Calculated properties

According to r2SCAN+rVV10 with HSE06 band edges, the TiS<sub>2</sub>(0001)/Lu<sub>2</sub>O<sub>3</sub>(110) heterojunction has a valence offset (film less substrate) of 0.714 eV and a conduction offset (film less substrate) of -4.39 eV.

At the r2SCAN+rVV10 level, tetragonal BaTiO<sub>3</sub>(100) covered by LaOF(100), fit 3 shows a work of separation of 2.11 J/m², a shortest distance across of 1.83 Å and an interface dipole of -1.69 eV.

At the r2SCAN+rVV10 level, SiGe(110) covered by PrOI(001) shows a work of separation of 0.185 J/m², a shortest distance across of 3.77 Å and an interface dipole of -0.221 eV.

At the r2SCAN+rVV10 level, Na<sub>2</sub>Se(110) covered by TiSi<sub>2</sub>(010) (Cmcm), fit 2 shows a shortest distance across of 2.44 Å and an interface dipole of 1.60 eV.